With PBEsol, we obtain for rhombohedral BaTa2As2O11 [R-3m] ([1-100], [11-20] shear strain component = +3%) (remark: doubtful) a m_h* (harmonic average over directions) of 1.516 m_0.